Simulation summary

fcc Au | DFT-LDA | DOS near EF (about ±0.4 eV) 0.280 states/eV per atom